tetragonal VTa₃ in P4/mmm, tetragonal by PBEsol -> volume 16.6 Å3/atom